Relaxed structures from a DFT study of interstitial Mg in InAl3As4 (P-43m)

They can include metastable forms and reference structures, such as a clean host or a free molecule. Learned potentials proposed many of the starting structures, and made any amorphous part.

A periodic cell (Al18As24In6Mg, charge +1, atomic moments summing to 0.2 μB), relaxed in r2SCAN:
49
Lattice="-5.7807 -5.7807 5.7807 -5.7807 5.7807 5.7807 -5.7807 0 -11.5614" pbc="T T T"
As -7.259 1.527 -7.292
Al -8.67 -2.986 -5.776
Mg -8.67 -0.006 -5.777
In -5.623 -0.01 -5.771
Al -8.671 3.021 -5.78
As -10.071 -4.309 -4.265
As -7.256 -1.527 -4.256
As -10.09 1.531 -4.27
Al -11.507 -2.829 -2.923
Al -2.88 0.007 -2.891
Al -11.626 2.96 -2.855
Al -8.666 0.01 -2.803
As -7.29 -4.266 -1.501
As -10.038 -1.513 -1.488
As -4.273 -1.491 -1.508
As -13.05 1.474 -1.507
As -7.266 1.531 -1.494
As -10.023 4.242 -1.524
Al -8.64 -2.89 0.018
In -11.541 -0.009 0.006
In -5.782 0.001 -0.005
In -0.015 -0.003 -0.013
Al -8.648 2.884 0.022
As -10.029 -4.239 1.538
As -13.048 -1.479 1.523
As -7.28 -1.492 1.511
As -1.523 -1.502 1.478
As -10.043 1.5 1.496
As -4.302 1.531 1.49
As -7.279 4.294 1.497
Al -5.835 -2.946 2.845
Al -2.9 0.009 2.794
Al -11.549 -2.873 2.906
Al -14.438 0.003 2.898
Al -8.679 0.004 2.885
Al -11.499 2.83 2.938
Al -5.798 2.902 2.878
As -7.303 -4.274 4.284
As -10.053 -1.495 4.274
As -4.3 -1.526 4.253
As -7.316 1.535 4.253
Al -8.692 -2.893 5.763
In -11.556 0.017 5.775
In -5.934 -0.02 5.77
Al -8.702 2.891 5.768
As -7.326 -1.531 7.316
As -10.052 1.509 7.284
Al -8.687 0.005 8.674
As -10.078 -1.485 10.039

A periodic cell (Al18As24In6Mg, charge +2), relaxed in HSE06:
49
Lattice="-5.7807 -5.7807 5.7807 -5.7807 5.7807 5.7807 -5.7807 0 -11.5614" pbc="T T T"
As -7.316 -1.525 -10.022
As -7.261 1.482 -7.289
Al -8.657 -2.762 -5.772
In -5.756 0.013 -5.76
Al -8.658 2.791 -5.771
As -10.069 -4.256 -4.256
As -7.251 -1.479 -4.252
As -10.057 1.483 -4.255
Al -5.762 -2.879 -2.874
Al -8.634 0.017 -2.878
Al -2.898 0.006 -2.887
Al -11.502 2.942 -2.92
Al -11.601 -2.84 -2.847
Al -5.716 2.859 -2.836
As -7.25 -4.252 -1.474
As -10.002 -1.529 -1.524
As -4.269 -1.488 -1.499
As -13.03 1.525 -1.508
As -7.271 1.521 -1.492
As -10.047 4.27 -1.466
Al -8.635 -2.882 0.028
Mg -14.441 0.013 0.013
In -11.384 0.006 0.008
In -5.766 0.008 0.006
In -0.149 0.004 0.003
Al -8.633 2.901 0.021
As -10.04 -4.261 1.503
As -13.032 -1.506 1.523
As -7.267 -1.484 1.513
As -10.01 1.536 1.54
As -4.269 1.524 1.511
As -7.275 4.306 1.514
Al -5.78 -2.879 2.89
Al -8.639 0.008 2.904
Al -2.904 0.019 2.893
Al -5.825 2.861 2.856
Al -14.434 0.017 3.016
As -7.309 -4.244 4.258
As -10.038 -1.48 4.281
As -4.282 -1.484 4.265
As -7.278 1.518 4.298
As -4.279 4.273 4.271
Al -8.684 -2.88 5.78
In -11.545 -0.003 5.787
In -5.773 0.011 5.771
Al -8.682 2.899 5.77
As -7.268 -1.506 7.262
As -10.067 1.531 7.275
Al -8.663 0.018 8.563

A periodic cell (Al18As24In6Mg, charge +1, net moment 1 μB), relaxed in HSE06:
49
Lattice="-5.7807 -5.7807 5.7807 -5.7807 5.7807 5.7807 -5.7807 0 -11.5614" pbc="T T T"
As -7.27 1.476 -7.296
Al -8.669 -2.771 -5.784
In -5.772 -0.01 -5.781
Al -8.667 2.807 -5.782
As -10.097 -4.248 -4.271
As -7.259 -1.487 -4.26
As -10.071 1.473 -4.275
Al -5.767 -2.887 -2.878
Al -11.625 -2.816 -2.855
Al -8.659 0 -2.896
Al -2.896 0.006 -2.896
Al -11.497 2.959 -2.933
Al -5.709 2.821 -2.84
As -7.264 -4.263 -1.493
As -10.01 -1.543 -1.529
As -4.279 -1.487 -1.507
As -13.023 1.53 -1.517
As -7.287 1.502 -1.504
As -10.039 4.269 -1.475
Al -8.641 -2.9 0.021
Mg -14.448 -0.009 -0.002
In -11.403 -0.019 0
In -5.779 0.013 -0.007
In -0.147 -0.023 -0.009
Al -8.636 2.884 0.015
As -10.045 -4.291 1.482
As -13.024 -1.527 1.528
As -7.278 -1.482 1.497
As -1.547 -1.539 1.525
As -10.032 1.532 1.527
As -4.277 1.5 1.501
As -7.28 4.295 1.498
Al -5.849 2.824 2.833
Al -5.799 -2.888 2.871
Al -8.661 0.008 2.891
Al -2.903 -0.001 2.891
Al -14.451 0.005 2.97
As -4.31 4.25 4.247
As -7.311 -4.252 4.255
As -10.056 -1.487 4.274
As -4.3 -1.493 4.252
As -7.296 1.496 4.294
Al -8.708 -2.898 5.764
In -11.559 0.002 5.776
In -5.787 -0.011 5.766
Al -8.701 2.883 5.759
As -7.3 -1.507 7.247
As -10.08 1.517 7.272
Al -8.67 0.005 8.584

A periodic cell (Al18As24In6Mg), relaxed in HSE06:
49
Lattice="-5.7807 -5.7807 5.7807 -5.7807 5.7807 5.7807 -5.7807 0 -11.5614" pbc="T T T"
As -7.463 1.719 -7.443
Mg -6.097 0.238 -6.064
Al -8.726 -2.852 -5.812
Al -8.765 2.986 -5.815
In -4.496 -1.262 -4.513
As -10.106 -4.217 -4.294
As -7.349 -1.453 -4.349
As -10.111 1.566 -4.313
Al -11.621 -2.795 -2.965
Al -8.736 0.019 -2.969
Al -11.616 2.926 -2.913
Al -5.916 -2.941 -2.827
Al -2.843 0.16 -2.816
As -10.101 -1.46 -1.557
As -7.254 1.46 -1.628
As -10.123 4.319 -1.556
As -7.398 -4.3 -1.457
As -4.296 -1.478 -1.489
As -13.106 1.548 -1.515
Al -8.6 2.822 -0.141
Al -8.741 -2.82 -0.012
In -11.614 0.002 -0.035
In -5.811 0.023 -0.018
As -10.14 -4.211 1.437
As -13.138 -1.456 1.483
As -7.319 -1.465 1.476
As -1.554 -1.446 1.502
As -10.094 1.497 1.468
As -4.343 1.57 1.456
As -7.291 4.316 1.493
Al -11.592 -2.819 2.834
Al -2.959 0.088 2.837
Al -5.792 -2.809 2.861
Al -14.527 0.029 2.862
Al -8.708 0.019 2.863
Al -5.809 2.934 2.884
As -4.299 -1.433 4.245
As -7.344 1.56 4.233
As -7.27 -4.131 4.323
As -10.104 -1.455 4.252
In -5.819 0.074 5.724
In -5.832 -5.721 5.787
Al -8.728 -2.795 5.784
In -11.575 0.038 5.777
Al -8.689 2.929 5.786
As -7.333 -1.392 7.237
As -10.094 1.562 7.27
Al -8.714 0.07 8.656
As -10.129 -1.41 10.029

A periodic cell (Al18As24In6Mg, charge +2), relaxed in DD-RSH-CAM:
49
Lattice="-5.7807 -5.7807 5.7807 -5.7807 5.7807 5.7807 -5.7807 0 -11.5614" pbc="T T T"
As -7.318 -1.527 -10.019
As -7.263 1.483 -7.289
Al -8.657 -2.764 -5.773
In -5.756 0.013 -5.76
Al -8.658 2.793 -5.772
As -10.069 -4.255 -4.256
As -7.252 -1.481 -4.252
As -10.055 1.483 -4.254
Al -5.762 -2.88 -2.875
Al -8.634 0.017 -2.878
Al -2.898 0.006 -2.887
Al -11.502 2.941 -2.918
Al -11.602 -2.841 -2.848
Al -5.715 2.861 -2.837
As -7.251 -4.251 -1.475
As -10 -1.531 -1.527
As -4.269 -1.488 -1.499
As -13.03 1.525 -1.508
As -7.271 1.523 -1.494
As -10.045 4.27 -1.467
Al -8.635 -2.882 0.028
Mg -14.441 0.013 0.013
In -11.384 0.005 0.007
In -5.766 0.009 0.006
In -0.151 0.004 0.004
Al -8.633 2.901 0.021
As -10.039 -4.261 1.503
As -13.033 -1.506 1.523
As -7.267 -1.484 1.514
As -10.009 1.537 1.541
As -4.269 1.526 1.513
As -7.276 4.306 1.515
Al -5.779 -2.879 2.89
Al -8.638 0.008 2.904
Al -2.904 0.019 2.893
Al -5.825 2.863 2.857
Al -14.434 0.017 3.014
As -7.31 -4.243 4.257
As -10.037 -1.48 4.281
As -4.281 -1.485 4.265
As -7.278 1.519 4.298
As -4.278 4.273 4.271
Al -8.683 -2.88 5.78
In -11.545 -0.002 5.787
In -5.773 0.011 5.771
Al -8.682 2.899 5.77
As -7.269 -1.506 7.262
As -10.066 1.532 7.276
Al -8.662 0.018 8.565

A periodic cell (Al18As24In6Mg, charge +1, net moment 1 μB), relaxed in DD-RSH-CAM:
49
Lattice="-5.7807 -5.7807 5.7807 -5.7807 5.7807 5.7807 -5.7807 0 -11.5614" pbc="T T T"
As -7.274 1.48 -7.302
Al -8.669 -2.772 -5.785
In -5.773 -0.007 -5.779
Al -8.667 2.806 -5.784
As -10.091 -4.244 -4.266
As -7.263 -1.493 -4.257
As -10.065 1.477 -4.27
Al -11.623 -2.816 -2.855
Al -8.659 -0.003 -2.896
Al -2.895 0.003 -2.897
Al -11.495 2.959 -2.933
Al -5.708 2.822 -2.84
As -7.268 -4.259 -1.499
As -10.008 -1.545 -1.531
As -4.277 -1.489 -1.509
As -13.027 1.534 -1.523
As -7.291 1.506 -1.511
As -10.038 4.267 -1.477
Al -8.641 -2.901 0.019
Mg -14.448 -0.009 -0.002
In -11.404 -0.016 0.003
In -5.78 0.016 -0.004
In -0.149 -0.02 -0.006
Al -8.636 2.883 0.013
As -10.04 -4.286 1.487
As -13.027 -1.533 1.532
As -7.282 -1.488 1.5
As -10.026 1.536 1.532
As -4.272 1.504 1.506
As -7.284 4.289 1.501
Al -5.848 2.825 2.833
Al -5.798 -2.888 2.871
Al -8.661 0.006 2.891
Al -2.902 -0.003 2.891
Al -11.547 2.894 2.903
Al -14.451 0.002 2.969
As -7.315 -4.248 4.249
As -4.298 -1.495 4.25
As -4.308 4.248 4.245
As -10.054 -1.489 4.272
As -7.3 1.5 4.288
Al -8.708 -2.898 5.762
In -11.56 0.004 5.778
In -5.788 -0.008 5.768
Al -8.701 2.882 5.758
As -7.304 -1.513 7.251
As -10.074 1.522 7.277
As -7.331 4.236 7.309
Al -8.67 0.002 8.584

A periodic cell (Al18As24In6Mg), relaxed in DD-RSH-CAM:
49
Lattice="-5.7807 -5.7807 5.7807 -5.7807 5.7807 5.7807 -5.7807 0 -11.5614" pbc="T T T"
As -7.462 1.719 -7.442
Mg -6.098 0.239 -6.067
Al -8.724 -2.852 -5.813
Al -8.765 2.986 -5.814
In -4.496 -1.261 -4.512
As -7.343 -1.452 -4.351
As -10.104 -4.216 -4.293
As -10.111 1.568 -4.311
Al -11.619 -2.795 -2.965
Al -8.734 0.018 -2.972
Al -11.617 2.927 -2.911
Al -5.92 -2.945 -2.823
Al -2.84 0.164 -2.813
As -10.099 -1.459 -1.558
As -7.252 1.457 -1.633
As -7.402 -4.303 -1.453
As -4.294 -1.48 -1.495
As -13.106 1.547 -1.514
As -10.126 4.32 -1.55
Al -8.597 2.819 -0.145
Al -8.744 -2.821 -0.011
In -11.613 0.002 -0.034
In -5.81 0.021 -0.019
As -10.142 -4.217 1.434
As -13.14 -1.455 1.485
As -7.321 -1.467 1.477
As -1.555 -1.447 1.502
As -10.093 1.504 1.468
As -4.343 1.57 1.456
As -7.298 4.315 1.495
Al -11.591 -2.819 2.831
Al -2.958 0.088 2.837
Al -5.79 -2.807 2.861
Al -14.53 0.028 2.864
Al -8.71 0.02 2.861
Al -5.81 2.935 2.884
As -10.104 -1.457 4.249
As -4.297 -1.433 4.246
As -7.346 1.56 4.231
As -7.268 -4.125 4.326
In -5.819 0.075 5.724
In -5.832 -5.721 5.787
Al -8.729 -2.793 5.786
In -11.576 0.036 5.778
Al -8.689 2.929 5.784
As -7.332 -1.392 7.239
As -10.094 1.563 7.27
Al -8.714 0.07 8.657
As -10.129 -1.412 10.028

A periodic cell (Al18As24In6Mg, charge +1, net moment 1 μB), relaxed in HSE06:
49
Lattice="-5.7807 -5.7807 5.7807 -5.7807 5.7807 5.7807 -5.7807 0 -11.5614" pbc="T T T"
As -7.254 1.53 -7.294
Al -8.67 -2.979 -5.777
Mg -8.67 -0.006 -5.777
In -5.63 -0.01 -5.772
Al -8.671 3.018 -5.781
As -10.071 -4.309 -4.268
As -7.252 -1.528 -4.252
As -10.094 1.534 -4.268
Al -11.504 -2.822 -2.93
Al -2.88 0.007 -2.891
Al -8.667 0.009 -2.805
Al -11.629 2.965 -2.849
As -7.289 -4.27 -1.498
As -10.039 -1.511 -1.485
As -4.274 -1.488 -1.504
As -13.051 1.472 -1.504
As -7.265 1.529 -1.492
As -10.023 4.245 -1.519
Al -8.641 -2.891 0.019
In -11.544 -0.01 0.006
In -5.781 0.003 -0.004
In -0.012 -0.003 -0.011
Al -8.647 2.884 0.024
As -10.032 -4.243 1.535
As -13.046 -1.481 1.522
As -7.28 -1.489 1.507
As -1.521 -1.5 1.476
As -10.046 1.497 1.494
As -4.302 1.529 1.489
As -7.276 4.295 1.496
Al -5.839 -2.949 2.84
Al -2.898 0.009 2.798
Al -11.549 -2.875 2.907
Al -14.439 0.002 2.897
Al -8.679 0.004 2.886
Al -11.496 2.828 2.944
Al -5.798 2.899 2.877
As -7.3 -4.278 4.285
As -10.056 -1.493 4.276
As -4.305 -1.528 4.25
As -7.313 1.532 4.255
Al -8.693 -2.894 5.76
In -11.556 0.017 5.776
In -5.927 -0.018 5.771
Al -8.701 2.889 5.768
As -7.326 -1.528 7.31
As -10.053 1.506 7.282
Al -8.686 0.005 8.674
As -10.08 -1.486 10.04

A periodic cell (Al18As24In6Mg, charge +1, net moment 1 μB), relaxed in DD-RSH-CAM:
49
Lattice="-5.7807 -5.7807 5.7807 -5.7807 5.7807 5.7807 -5.7807 0 -11.5614" pbc="T T T"
As -7.255 1.531 -7.295
Al -8.67 -2.977 -5.777
Mg -8.67 -0.005 -5.777
In -5.628 -0.011 -5.774
Al -8.671 3.015 -5.781
As -10.068 -4.306 -4.266
As -7.254 -1.527 -4.252
As -10.093 1.534 -4.267
Al -11.504 -2.823 -2.929
Al -2.88 0.008 -2.891
Al -8.668 0.009 -2.807
Al -11.628 2.963 -2.849
As -7.292 -4.268 -1.5
As -10.037 -1.513 -1.487
As -4.271 -1.49 -1.507
As -13.053 1.474 -1.506
As -7.267 1.53 -1.494
As -10.02 4.242 -1.523
Al -8.641 -2.891 0.019
In -11.545 -0.01 0.005
In -5.78 0.002 -0.004
In -0.011 -0.003 -0.01
Al -8.647 2.884 0.024
As -10.029 -4.24 1.537
As -13.048 -1.483 1.524
As -7.282 -1.491 1.51
As -1.522 -1.502 1.478
As -10.045 1.5 1.495
As -4.3 1.53 1.492
As -7.279 4.294 1.498
Al -5.838 -2.948 2.841
Al -2.897 0.01 2.801
Al -11.549 -2.876 2.907
Al -14.438 0.002 2.896
Al -8.68 0.005 2.885
Al -11.497 2.829 2.943
Al -5.798 2.899 2.877
As -4.303 -1.528 4.25
As -7.302 -4.275 4.284
As -10.054 -1.495 4.273
As -7.316 1.535 4.253
Al -8.693 -2.895 5.761
In -11.556 0.017 5.776
In -5.929 -0.018 5.772
Al -8.701 2.89 5.768
As -7.329 -1.531 7.313
As -10.051 1.509 7.284
Al -8.686 0.004 8.674
As -10.078 -1.489 10.038
